FeB-type manganese monoboride, -2% (100) biaxial strain; r2SCAN; longest Mn–X distance (X = first-shell neighbor) 2.216 Å; strain along the (100) plane normal 1.676 %
TiPt3In2 (P4/mmm); PBEsol; lowest optical phonon frequency at Γ (imaginary shown as negative) 40.25 cm-1
monoclinic Sc<sub>8</sub>Se<sub>7</sub>S<sub>5</sub> (C2); GW (G0W0 from r2SCAN); theoretical smallest valence-to-conduction band gap at the same k-point 2.111 eV
orthorhombic Lu<sub>4</sub>CS<sub>2</sub> (Cmmm); WC; mean density of states in a window of roughly ±0.2 eV centred on E<sub>F</sub> 0.431 states/eV per atom